Sn₂Ge₂SSe₃ (space group Pm); DFT (LDA); calculated band gap: 0.52 eV
ordered Hf₀.₇₅Zr₀.₂₅N (space group Pm-3m); SevenNet-0 (machine-learned potential); transverse speed of sound in a polycrystal: 2.847 km/s; elastic Debye temperature: 417.8 K
YScIn₂N₄(010) slab (space group C2/m), 5.0 Å film; MACE-MPA-0+D3(BJ) (machine-learned potential); surface energy: 2.25 J/m²
rock-salt ScN (space group Fm-3m), (001) surface, 18.1 Å film; DFT-PBE; mean distance to the nearest neighbour: 2.226 Å; distance between the film's outermost nuclei: 15.71 Å; shortest distance between two atoms: 2.183 Å
SnGe₂W₃O₁₅ (space group Cm); DFT-PBEsol; mean distance from Sn to its 5 nearest neighbours: 2.085 Å; mean distance from Ge to its 5 nearest neighbours: 1.883 Å
ScIn₂Al₃N₆ (space group P31m); DFT-PBEsol; electron effective mass: 0.30 electron masses
Ba2PCl (space group R-3m), (11-20) surface, 9.2 Å film; DFT-PBE; electron affinity: 0.88 eV
Ti₃Sn(001) slab (space group Cmcm), 9.4 Å film; rVV10 (remark: doubtful: it includes the strain energy of another functional's geometry); surface energy: 1.74 J/m²